First-principles data

formula & symmetry & system & method & remark & result \\
\hline
GeSn3TeSe3 & Immm & - & r²SCAN & doubtful: the cells may differ in a second way, such as a distortion that only some of them made, so their differences needn't come from the stated change & energy difference ΔE with respect to the Amm2 ordered configuration 8.873 meV/atom \\
C$_{14}$H$_{12}$N$_2$O$_4$ & P$\bar{1}$, No. 2 & ε$_{biax}$ = +0.8% in the (001) plane & HSE06+D3 & - & computed lowest direct band-gap energy E$_{dir}$ 4.198 eV; ΔE vs. the undeformed cell -0.041 meV/atom; half-trace of the in-plane stress tensor (compression negative) 0.089 GPa \\
magnesium metagermanate & P2$_1$/m, No. 11 & +3% uniaxial strain parallel to [010] & rev-vdW-DF2 & - & ΔE vs. the undeformed cell 8.446 meV/atom; uniaxial stress (tension positive) 7.429 GPa \\
PbCd$_4$Te$_5$ & I4/mmm, No. 139 & - & GGA-PBEsol & - & ΔE$_f$ -0.26 eV per atom \\